Ru5Pt3 in Cmm2, neutral platinum vacancy (V_Pt) (site 2 of 2), ruthenium-rich, 32 atoms/cell by HSE06 (remark: doubtful: it includes the strain energy of another functional's geometry) -> energy of formation 2.09 eV